Computed values

## RbCuH2 [Fd-3m]
LDA results
E$_{f}$: -0.25 eV per atom

## Hf$_{3}$Au$_{2}$Al [Fd$\bar{3}$m]
r²SCAN+D3(BJ) results
E$_{f}$: -0.46 eV per atom

## CsHgInCl$_{6}$ [P312]
PET-OMat-S (machine-learned potential) results
E$_{f}$: -1.35 eV per atom

## MgNi$_{6}$AsP$_{3}$ [Amm2]
LDA results
remark: doubtful: it includes the strain energy of another functional's geometry
E$_{f}$: -0.54 eV per atom

## AlIn2Ga3As2Sb4 [C222]
r²SCAN results
E$_{f}$: 0.05 eV per atom

## Ti$_{3}$NbIr$_{4}$Co$_{4}$ [Imm2]
r²SCAN results
E$_{f}$: -0.51 eV per atom

## As$_{2}$S$_{3}$ [C2/m]
LDA results
remark: doubtful: it includes the strain energy of another functional's geometry
E$_{f}$: -0.20 eV per atom
measured: As2S3 (orpiment, P21/c): formation enthalpy -91.6 kJ/mol, or -0.19 eV/atom (298.15 K)

## LaAuGa6 [P4/mmm]
HSE06 results
remark: doubtful: it includes the strain energy of another functional's geometry
E$_{f}$: -0.47 eV per atom

## Be$_{3}$HgTeS$_{3}$ [R3m]
MACE-MPA-0 (machine-learned potential) results
E$_{f}$: -0.52 eV per atom

## Zr2V3Ru [P63/mmc]
HSE06 results
remark: doubtful: it includes the strain energy of another functional's geometry
E$_{f}$: -0.30 eV per atom

## Ti2ZrMoSe3S5 [Cm]
PET-OMat-S (machine-learned potential) results
remark: doubtful: it includes the strain energy of another functional's geometry
E$_{f}$: -1.08 eV per atom

## WS$_{3}$ [P4/nmm]
revTPSS results
remark: doubtful: it includes the strain energy of another functional's geometry
E$_{f}$: 0.01 eV per atom